Calculated properties

With PBEsol on r2SCAN geometries, we obtain for Bi on Pd's site in amorphous Pd78Cu6Si16 (mean over sites) (remark: the same calculation in r2SCAN missed its lab check; a learned potential made the glass; only 1 site gave a value; sites were chosen for an easy hop of the host's atom) an activation energy offset from palladium self-diffusion by vacancy hopping (migration energy difference minus vacancy binding energy) of -0.14 eV. Calculations on amorphous Pd80Si20 with one Pd atom replaced by Ir (mean over sites) with RPBE on r2SCAN geometries (remark: the same calculation in r2SCAN missed its lab check; a learned potential made the glass; other atoms move most in some hops; some hops don't start from their lowest state; some hops differ from the host atom's; sites were chosen for an easy hop of the host's atom) yield an activation energy offset from palladium self-diffusion by vacancy hopping (migration energy difference minus vacancy binding energy) of 0.08 eV.